Computed values

* InMoHf₂ (No. 123): WC elastic stiffness constant C13 104.5 GPa, elastic stiffness constant C33 154.1 GPa, elastic stiffness constant C44 65.03 GPa, polycrystalline Poisson's ratio ν (Hill average) 0.315, aggregate compressional wave velocity V_P 4.165 km/s, v_t (polycrystal) 2.166 km/s
* CuPdTi₂ (No. 123): HSE06 elastic stiffness constant C13 136.2 GPa, elastic stiffness constant C33 191.1 GPa, elastic stiffness constant C44 51.47 GPa, polycrystalline Poisson's ratio ν (Hill average) 0.368, aggregate compressional wave velocity V_P 5.433 km/s, v_t (polycrystal) 2.486 km/s
* Y2SiTe (P4/mmm): PBEsol elastic stiffness constant C13 16.96 GPa, elastic stiffness constant C33 185.3 GPa, elastic stiffness constant C44 24.38 GPa, polycrystalline Poisson's ratio ν (Hill average) 0.279, aggregate compressional wave velocity V_P 4.760 km/s, v_t (polycrystal) 2.634 km/s
* Ga₃Fe₄Ge (No. 123): PBEsol elastic stiffness constant C13 154.4 GPa, elastic stiffness constant C33 285.2 GPa, elastic stiffness constant C44 115.6 GPa, maximum local spin moment 0.727 Bohr magnetons, polycrystalline Poisson's ratio ν (Hill average) 0.297, aggregate compressional wave velocity V_P 5.993 km/s
* Al₂GaAs₂Sb (No. 119): PBEsol elastic stiffness constant C13 47.41 GPa, elastic stiffness constant C33 97.59 GPa, elastic stiffness constant C44 44.61 GPa, polycrystalline Poisson's ratio ν (Hill average) 0.265, empirical Vickers hardness estimate 5.379 GPa, aggregate compressional wave velocity V_P 5.033 km/s
* PtTiZr₂ (No. 123): LDA elastic stiffness constant C13 120.1 GPa, elastic stiffness constant C33 185.7 GPa, elastic stiffness constant C44 68.25 GPa, polycrystalline Poisson's ratio ν (Hill average) 0.346, aggregate compressional wave velocity V_P 4.736 km/s, v_t (polycrystal) 2.300 km/s
* Ca2HgO3 (R-3m): PBEsol elastic stiffness constant C13 60.91 GPa, elastic stiffness constant C33 244.5 GPa, elastic stiffness constant C44 2.22 GPa, polycrystalline Poisson's ratio ν (Hill average) 0.407
* RuPt3Ni2 (P3m1): PBEsol elastic stiffness constant C13 195.1 GPa, elastic stiffness constant C33 379.0 GPa, elastic stiffness constant C44 49.16 GPa, maximum local spin moment 0.787 Bohr magnetons, polycrystalline Poisson's ratio ν (Hill average) 0.366, aggregate compressional wave velocity V_P 4.745 km/s
* AlAuS₂ (No. 166): PBEsol elastic stiffness constant C13 55.52 GPa, elastic stiffness constant C33 352.1 GPa, elastic stiffness constant C44 12.44 GPa, polycrystalline Poisson's ratio ν (Hill average) 0.342
* ZnLaAg2 (R-3m): r2SCAN elastic stiffness constant C13 47.61 GPa, elastic stiffness constant C33 78.05 GPa, elastic stiffness constant C44 21.89 GPa, polycrystalline Poisson's ratio ν (Hill average) 0.347, aggregate compressional wave velocity V_P 3.543 km/s, v_t (polycrystal) 1.716 km/s
* IrNaSe₂ (No. 160): PBEsol elastic stiffness constant C13 37.86 GPa, elastic stiffness constant C33 70.05 GPa, elastic stiffness constant C44 9.85 GPa, polycrystalline Poisson's ratio ν (Hill average) 0.340, aggregate compressional wave velocity V_P 3.514 km/s, v_t (polycrystal) 1.731 km/s
* copper(I) nitrate (CuNO₃) (No. 167): PBEsol elastic stiffness constant C13 59.29 GPa, elastic stiffness constant C33 102.5 GPa, elastic stiffness constant C44 18.35 GPa, polycrystalline Poisson's ratio ν (Hill average) 0.374, aggregate compressional wave velocity V_P 5.250 km/s, v_t (polycrystal) 2.356 km/s
* InKSe₂ (No. 119): PBEsol elastic stiffness constant C13 16.57 GPa, elastic stiffness constant C33 50.48 GPa, elastic stiffness constant C44 10.59 GPa, polycrystalline Poisson's ratio ν (Hill average) 0.311, aggregate compressional wave velocity V_P 3.244 km/s, v_t (polycrystal) 1.699 km/s
* CsSnSb (P3m1): PBEsol elastic stiffness constant C13 15.39 GPa, elastic stiffness constant C33 30.35 GPa, elastic stiffness constant C44 16.02 GPa, polycrystalline Poisson's ratio ν (Hill average) 0.274, aggregate compressional wave velocity V_P 2.760 km/s, v_t (polycrystal) 1.539 km/s
* AuAg₂Nb (No. 139): PBEsol elastic stiffness constant C13 161.1 GPa, elastic stiffness constant C33 176.1 GPa, elastic stiffness constant C44 102.6 GPa, polycrystalline Poisson's ratio ν (Hill average) 0.374, aggregate compressional wave velocity V_P 4.276 km/s, v_t (polycrystal) 1.917 km/s
* ZrTiN2 (P-6m2): PBEsol elastic stiffness constant C13 131.9 GPa, elastic stiffness constant C33 585.1 GPa, elastic stiffness constant C44 103.4 GPa, polycrystalline Poisson's ratio ν (Hill average) 0.267, aggregate compressional wave velocity V_P 8.475 km/s, v_t (polycrystal) 4.778 km/s
* LaSr₂Ba (No. 123): r2SCAN elastic stiffness constant C13 11.51 GPa, elastic stiffness constant C33 15.43 GPa, elastic stiffness constant C44 12.50 GPa, polycrystalline Poisson's ratio ν (Hill average) 0.276, aggregate compressional wave velocity V_P 2.561 km/s, v_t (polycrystal) 1.424 km/s
* TaCuAl2 (P4/mmm): PBEsol elastic stiffness constant C13 98.66 GPa, elastic stiffness constant C33 258.5 GPa, elastic stiffness constant C44 101.6 GPa, polycrystalline Poisson's ratio ν (Hill average) 0.247, aggregate compressional wave velocity V_P 5.717 km/s, v_t (polycrystal) 3.313 km/s
* CuAu-ordered CuGaS2 (P-4m2): LDA elastic stiffness constant C13 80.32 GPa, elastic stiffness constant C33 131.1 GPa, elastic stiffness constant C44 55.81 GPa, polycrystalline Poisson's ratio ν (Hill average) 0.318, aggregate compressional wave velocity V_P 5.705 km/s, v_t (polycrystal) 2.946 km/s
* AgCuZnSiTe4 (I-4): HSE03+SOC elastic stiffness constant C13 38.59 GPa, elastic stiffness constant C33 65.44 GPa, elastic stiffness constant C44 27.89 GPa, polycrystalline Poisson's ratio ν (Hill average) 0.309, aggregate compressional wave velocity V_P 3.666 km/s, v_t (polycrystal) 1.929 km/s
* Cu₂Ir (No. 164): PBEsol elastic stiffness constant C13 138.2 GPa, elastic stiffness constant C33 360.4 GPa, elastic stiffness constant C44 76.11 GPa, isotropically averaged Drude plasma energy 6.648 eV, bare in-plane plasma frequency ω_p,ab 6.956 eV, c-axis Drude plasma frequency 5.986 eV
* SrAuP (P-6m2): PBEsol elastic stiffness constant C13 34.99 GPa, elastic stiffness constant C33 97.99 GPa, elastic stiffness constant C44 32.64 GPa, polycrystalline Poisson's ratio ν (Hill average) 0.275, aggregate compressional wave velocity V_P 4.039 km/s, v_t (polycrystal) 2.250 km/s
* RhTi₂ (No. 139): r2SCAN elastic stiffness constant C13 120.8 GPa, elastic stiffness constant C33 250.3 GPa, elastic stiffness constant C44 101.8 GPa, polycrystalline Poisson's ratio ν (Hill average) 0.277, aggregate compressional wave velocity V_P 6.392 km/s, v_t (polycrystal) 3.549 km/s
* CuRh₂Ti (No. 123): HSE06 elastic stiffness constant C13 188.7 GPa, elastic stiffness constant C33 287.8 GPa, elastic stiffness constant C44 120.9 GPa, polycrystalline Poisson's ratio ν (Hill average) 0.314, aggregate compressional wave velocity V_P 5.906 km/s, v_t (polycrystal) 3.078 km/s